According to r²SCAN+rVV10, a Ti monomer at a close-packed step on W(110) (remark: this method missed its lab check on barriers; the slab's magnetism may be an artefact) has an upper-terrace diffusion barrier (hopping) of 0.515 eV, a hop barrier for an adatom attached at the step's foot, moving along the step of 0.589 eV, an energy barrier for an adatom at the upper step edge to hop down to the lower terrace of 1.499 eV, an Ehrlich–Schwöbel barrier via hopping (saddle-point energy at the step minus that on the terrace) of 1.366 eV, an interlayer diffusion barrier by the exchange (push-out) mechanism, from the upper step edge of 1.846 eV and an ESB for descent by exchange (descent transition state relative to terrace transition state) of 1.713 eV.
At the r²SCAN+rVV10 level, a single In adatom at a close-packed step of Ag(100) (remark: this method missed its lab check on barriers) shows an upper-terrace diffusion barrier (hopping) of 0.357 eV, a hop barrier for an adatom attached at the step's foot, moving along the step of 0.228 eV, an energy barrier for an adatom at the upper step edge to hop down to the lower terrace of 0.530 eV, an Ehrlich–Schwöbel barrier via hopping (saddle-point energy at the step minus that on the terrace) of 0.236 eV, an interlayer diffusion barrier by the exchange (push-out) mechanism, from the upper step edge of 0.365 eV and an ESB for descent by exchange (descent transition state relative to terrace transition state) of 0.072 eV.